DFT results

Task: estimate the DD-PBE0 on HSE06 geometries result for the Ta_Zr–Ga_Zr complex in monoclinic ZrO2 (charge -1, spin 1/2, about C1 symmetry, nucleus: Zr with 7 O at 2.04 to 2.28 Å, 3.42 Å from the atom with the most spin) (remark: hardly checked against measurements for such a metal; the isotropic part lacks core polarization).
Answer: axial hyperfine parameter b of ⁹¹Zr (defined by A∥ = a + 2b) 0.60 MHz